Simulation summary

an O vacancy near the interface of amorphous SiO2 on amorphous InGaZnO4, 0.1 Å into the amorphous SiO2 from interface 2, at a site bonded to 2 In + 1 Si by TASK (remark: one site in one model; shallow levels aren't counted; a nearby site is lower; a lower state of another sort isn't counted) -> stable charge state at the VBM of amorphous InGaZnO4 2 e, equilibrium charge state at E_F = E_C in a-InGaZnO4 0.00 e